DFT results

Calculations on aqueous Si-Br bond breaking on post-halogen-etch Si (SiH2(SiH3)-Br cluster) with HF as the attacking species (3 additional explicit H₂O, etchant at 1 mol L⁻¹, associative reaction path) with PBE0-D3(BJ)/SMD//B3LYP-D4 (remark: this method missed its lab check; rough, as its top isn't a saddle) yield a Gibbs free energy barrier at 25 °C (largest rise from the reactants or any preceding minimum) of 31.7 kJ mol⁻¹ and a log10 of the Eyring rate constant per bond (s⁻¹) at 25 °C and 1 M etchant of 7.2.

Calculations on the aqueous oxidation of the Si-H bond of Si-H at a corner of a ten-atom cage cut from silicon and capped with H, as on a (111) face (a cluster model of silicon) by H2O2 with NH3 (extra explicit H2O: 3, etchant: 1 M and preassociated, oxidation: multistep) with r2SCAN-D4/SMD//B3LYP-D4 (remark: this method missed its lab check) yield a Gibbs free energy barrier at 25 °C (largest rise from the reactants or any preceding minimum) of 66.7 kJ mol⁻¹ and a log10 k (Eyring, per bond, k in s⁻¹, 25 °C, 1 M preassociated etchant) of 1.1.

Calculations on the aqueous cleavage of the Si-N bond of Si(NH2)(OH)2-NH2 (a cluster model of silicon nitride) by H2PO4⁻ (3 further explicit waters, etchant at 1 mol/L, associative path) with LC-ωPBE-D3(BJ)/SMD//B3LYP-D4 (remark: this method missed its lab check; ωB97M-V's Si-N barriers are far below those from measured etch rates) yield a Gibbs free energy barrier at 25 °C (largest rise from the reactants or any preceding minimum) of 25.1 kJ mol⁻¹ and a log10 of the Eyring rate constant per bond (s⁻¹) at 25 °C and 1 M etchant of 8.4.

With ωB97M-V/C-PCM//B3LYP-D4, we obtain for H2O2/NH3 oxidation of the Ge-Ge bond in GeH(OH)2-GeH3, a cluster model of germanium, in water (extra explicit H2O: 3, etchant: 1 M and preassociated, oxidation: multistep) (remark: this method missed its lab check; ωB97M-V's barriers for Ge and SiGe are far above those from measured etch rates) a Gibbs free energy barrier at 25 °C (largest rise from the reactants or any preceding minimum) of 100.6 kJ mol⁻¹ and a log10 k (Eyring, per bond, k in s⁻¹, 25 °C, 1 M preassociated etchant) of -4.8.

With LC-ωPBE-D3(BJ)/SMD//B3LYP-D4, we obtain for the aqueous Si(OH)F2-OSiH3 + OH⁻ reaction (Si–O cleavage, SiO2 cluster model) (6 additional explicit H₂O, etchant at 1 mol L⁻¹, associative reaction path) (remark: this method missed its lab check) a Gibbs free energy barrier at 25 °C (largest rise from the reactants or any preceding minimum) of 64.8 kJ mol⁻¹ and a log10 of the Eyring rate constant per bond (s⁻¹) at 25 °C and 1 M etchant of 1.4.

With r2SCAN-D4/SMD//B3LYP-D4, we obtain for the solution-phase oxidation by HO2⁻ of the Si–Si linkage in Si(SiH3)(OH)2–SiH3 (a cluster mimicking silicon, with water as solvent) (etchant conc. 1 M, multistep oxidation, 0 extra explicit H2O) (remark: this method missed its lab check; with so few waters the barrier may be far off) a Gibbs free energy barrier at 25 °C (largest rise from the reactants or any preceding minimum) of 31.3 kJ mol⁻¹ and a log10 of the Eyring rate constant per bond (s⁻¹) at 25 °C and 1 M etchant of 7.3.

With LC-ωPBE-D3(BJ)/SMD//B3LYP-D4, we obtain for the W-O bond-breaking step in wet etching of WO3 (modeled by the WO2(OH)-OWO2OH cluster) by liquid water (pure-water hydrolysis, 4 explicit water molecules added) (remark: this method missed its lab check; the metal has fewer neighbors than in many solids, so may react far more easily than its film; the metal may hold too few waters; ωB97M-V's barriers on metals are below measured ones; forms with a further bridge, which can be much lower, were left out) a Gibbs free energy barrier at 25 °C (largest rise from the reactants or any preceding minimum) of 43.6 kJ mol⁻¹ and a log10 of the per-bond transition state theory rate in s⁻¹ at 25 °C in pure H2O of 5.2.

Calculations on the aqueous cleavage of the Si-Si bond of SiH(OH)-Si on an edge of a ten-atom silicon cage capped with H, as on a (100) face (a cluster model of silicon), by water (helped by H3PO4) (3 additional explicit H₂O, etchant at 1 mol L⁻¹, associative reaction path) with LC-ωPBE-D3(BJ)/SMD//B3LYP-D4 (remark: this method missed its lab check) yield a Gibbs free energy barrier at 25 °C (largest rise from the reactants or any preceding minimum) of 111.8 kJ mol⁻¹ and a log10 of the Eyring rate constant per bond (s⁻¹) at 25 °C and 1 M etchant of -6.8.

Calculations on the oxidative attack of H2O2 on the Si–Ge bond of the SiH(OH)2–GeH3 cluster model of SiGe in water (3 extra explicit H2O, [etchant] = 1 M, multistep oxidation, not the lowest path found) with PBE0-D3(BJ)/SMD//B3LYP-D4 (remark: this method missed its lab check; ωB97M-V's barriers for Ge and SiGe are far above those from measured etch rates) yield a Gibbs free energy barrier at 25 °C (largest rise from the reactants or any preceding minimum) of 83.2 kJ mol⁻¹.

With ωB97M-V/SMD//B3LYP-D4, we obtain for the Si-N cleavage reaction in the SiN_x wet etch by aqueous HF (model cluster Si(OH)3-NHSiH3) (6 additional explicit H₂O, etchant at 1 mol L⁻¹, associative reaction path) (remark: this method missed its lab check; ωB97M-V's Si-N barriers are far below those from measured etch rates) a Gibbs free energy barrier at 25 °C (largest rise from the reactants or any preceding minimum) of 45.4 kJ mol⁻¹, a log10 of the Eyring rate constant per bond (s⁻¹) at 25 °C and 1 M etchant of 4.8 and an Eyring log(k_2/M⁻¹ s⁻¹) per bond at 25 °C and infinite dilution of 4.8.

With r2SCAN-D4/SMD//B3LYP-D4, we obtain for the aqueous GeH(SiH3)2-OH + HF2⁻ reaction (Ge–O cleavage, SiGe cluster model) (3 additional explicit H₂O, etchant at 1 mol L⁻¹, associative reaction path) (remark: this method missed its lab check) a Gibbs free energy barrier at 25 °C (largest rise from the reactants or any preceding minimum) of 46.4 kJ mol⁻¹ and a log10 of the Eyring rate constant per bond (s⁻¹) at 25 °C and 1 M etchant of 4.7.

With ωB97M-V/C-PCM//B3LYP-D4, we obtain for Si-Si bond breaking by HF in the presence of H3O⁺ in water for silicon modeled as a SiH(SiH3)(OH)-SiH3 cluster (3 additional explicit water molecules, 1 M preassociated etchant, associative pathway) (remark: this method missed its lab check) a Gibbs free energy barrier at 25 °C (largest rise from the reactants or any preceding minimum) of 132.3 kJ mol⁻¹ and a log10 k (Eyring, per bond, k in s⁻¹, 25 °C, 1 M preassociated etchant) of -10.4.

With r2SCAN-D4/SMD//B3LYP-D4, we obtain for neutral hydrolysis of the Ge–N bond of GeF3-NHGe(OH)3 (a model cluster for the oxidized germanium nitride surface) in water (neat H₂O, 3 added explicit H₂O, associative route other than the lowest-lying one located) (remark: this method missed its lab check; rough, as a constrained structure stands in for a saddle) a Gibbs free energy barrier at 25 °C (largest rise from the reactants or any preceding minimum) of 41.2 kJ mol⁻¹.

With LC-ωPBE-D3(BJ)/SMD//B3LYP-D4, we obtain for the aqueous cleavage of the Si-O bond of Si(OH)3-OPO(OH)2 (a cluster model of phosphosilicate glass) by HF2⁻ with NH4⁺ (3 additional explicit water molecules, 1 M preassociated etchant, associative pathway) (remark: this method missed its lab check) a Gibbs free energy barrier at 25 °C (largest rise from the reactants or any preceding minimum) of 35.9 kJ mol⁻¹ and a log10 k (Eyring, per bond, k in s⁻¹, 25 °C, 1 M preassociated etchant) of 6.5.

With PBE0-D3(BJ)/SMD//B3LYP-D4, we obtain for the aqueous cleavage of the Ge-O bond of Ge(GeH3)(OH)2-OGeH3 (a cluster model of germanium's native oxide) by HF with H3O⁺ (associative alternative to the most favorable pathway found, 1 M etchant as a preformed complex, 3 added explicit waters) (remark: this method missed its lab check) a Gibbs free energy barrier at 25 °C (largest rise from the reactants or any preceding minimum) of 25.4 kJ mol⁻¹.

Calculations on oxidation by aqueous H2SO5 of the Si–H bond in SiGe modeled as a Si(GeH3)3–H cluster (3 extra waters included explicitly, relative to the preassociated etchant at 1 M, single-step oxidation path) with PBE0-D3(BJ)/SMD//B3LYP-D4 (remark: this method missed its lab check; B3LYP-D4 and ωB97M-V disagree, so the saddle may be misplaced) yield a Gibbs free energy barrier at 25 °C (largest rise from the reactants or any preceding minimum) of 103.2 kJ mol⁻¹ and a log10 k (Eyring, per bond, k in s⁻¹, 25 °C, 1 M preassociated etchant) of -5.3.

With PBE0-D3(BJ)/SMD//B3LYP-D4, we obtain for the aqueous oxidation of the Si-Si bond of Si(OH)3-SiH2CH3 (a cluster model of carbon-doped silicon) by HO2⁻ (with 3 extra water molecules treated explicitly, 1 mol L⁻¹ etchant, oxidation via a multistep mechanism) (remark: this method missed its lab check) a Gibbs free energy barrier at 25 °C (largest rise from the reactants or any preceding minimum) of 47.3 kJ mol⁻¹ and a log10 of the Eyring rate constant per bond (s⁻¹) at 25 °C and 1 M etchant of 4.5.

With ωB97M-V/SMD//B3LYP-D4, we obtain for the aqueous oxidation of the SiF-Si back bond at a corner site of an H-capped Si10 cluster modelling silicon (111), by ClO⁻ (with 3 extra water molecules treated explicitly, 1 mol L⁻¹ etchant, oxidation via a multistep mechanism) (remark: this method missed its lab check; the vibrations don't confirm a saddle; only the oxidant's O transfer was searched, and its Cl transfer may be much faster) a Gibbs free energy barrier at 25 °C (largest rise from the reactants or any preceding minimum) of 40.9 kJ mol⁻¹, a log10 of the Eyring rate constant per bond (s⁻¹) at 25 °C and 1 M etchant of 5.6 and an Eyring log(k_2/M⁻¹ s⁻¹) per bond at 25 °C and infinite dilution of 5.6.

With ωB97M-V/SMD//B3LYP-D4, we obtain for the aqueous cleavage of the Ge-Ge bond of GeH(OH)2-GeH3 (a cluster model of germanium) by water (helped by NH3) (3 further explicit waters, etchant at 1 mol/L, associative path) (remark: this method missed its lab check; ωB97M-V's barriers for Ge and SiGe are far above those from measured etch rates) a Gibbs free energy barrier at 25 °C (largest rise from the reactants or any preceding minimum) of 107.7 kJ mol⁻¹, a log10 of the Eyring rate constant per bond (s⁻¹) at 25 °C and 1 M etchant of -6.1 and an Eyring log(k_2/M⁻¹ s⁻¹) per bond at 25 °C and infinite dilution of -6.1.

With ωB97M-V/SMD//B3LYP-D4, we obtain for the Si-N cleavage reaction in the SiN_x wet etch by aqueous H3PO4 (model cluster SiF3-NHSiH3) (microsolvated by 4 extra waters, 1 mol/L etchant, associative route, not the most favorable path found) (remark: this method missed its lab check; rough, as a constrained structure stands in for a saddle; ωB97M-V's Si-N barriers are far below those from measured etch rates) a Gibbs free energy barrier at 25 °C (largest rise from the reactants or any preceding minimum) of 57.9 kJ mol⁻¹.

Calculations on the aqueous oxidation of the Ge-H bond of GeH(SiH3)2-H (a SiGe cluster model) by H2O2 with HCl (3 extra waters included explicitly, relative to the preassociated etchant at 1 M, single-step oxidation path) with PBE0-D3(BJ)/SMD//B3LYP-D4 (remark: this method missed its lab check; B3LYP-D4 and ωB97M-V disagree, so the saddle may be misplaced; ωB97M-V's barriers for Ge and SiGe are far above those from measured etch rates) yield a Gibbs free energy barrier at 25 °C (largest rise from the reactants or any preceding minimum) of 107.3 kJ mol⁻¹ and a log10 k (Eyring, per bond, k in s⁻¹, 25 °C, 1 M preassociated etchant) of -6.0.

With PBE0-D3(BJ)/SMD//B3LYP-D4, we obtain for Ge–H bond scission by NH2O⁻(aq) in the Ge(GeH3)3-H cluster model of germanium (3 additional explicit water molecules, 1 M etchant, direct pathway without adduct formation) (remark: this method missed its lab check; ωB97M-V's barriers for Ge and SiGe are far above those from measured etch rates) a Gibbs free energy barrier at 25 °C (largest rise from the reactants or any preceding minimum) of 121.6 kJ mol⁻¹ and a log10 of the Eyring rate constant per bond (s⁻¹) at 25 °C and 1 M etchant of -8.5.

Calculations on HF attack on an YCl2(H2O)-OY(OH)2(H2O) cluster representing Y2O3 with Y–O bond rupture in aqueous medium (pathway other than the lowest located, new ligand first coordinates at the metal center, 3 additional waters treated explicitly, 1 molar etchant) with ωB97M-V/SMD//B3LYP-D4 (remark: this method missed its lab check; the metal has fewer neighbors than in many solids, so may react far more easily than its film; the metal may hold too few waters; ωB97M-V's barriers on metals are below measured ones; forms with a further bridge, which can be much lower, were left out) yield a Gibbs free energy barrier at 25 °C (largest rise from the reactants or any preceding minimum) of 65.9 kJ mol⁻¹.

With ωB97M-V/C-PCM//B3LYP-D4, we obtain for Si–N bond hydrolysis of the Si₃N₄ cluster model Si(NHSiH3)2F–NHSiH3 in water, assisted by CH₃COOH (microsolvated by 3 extra waters, 1 mol/L etchant, associative route, not the most favorable path found) (remark: this method missed its lab check; ωB97M-V's Si-N barriers are far below those from measured etch rates) a Gibbs free energy barrier at 25 °C (largest rise from the reactants or any preceding minimum) of 65.8 kJ mol⁻¹.